DFT results

DFT (PBE) predicts that Co2NiPtB2 in Fmm2 (remark: doubtful: it includes the strain energy of another functional's geometry) has a mixing energy relative to CoNiB and CoPtB in the Fmmm structure of -26.07 meV per atom.
DFT-LDA predicts that the neutral vacancy (site 4 of 4) in Si in C2/m (48-site supercell) (remark: doubtful: the moment doesn't fit the electron count, so bands are partly filled on this k-mesh) has a net μ_spin per cell of 0.710 μ_B and a maximum local spin moment of 0.110 μ_B.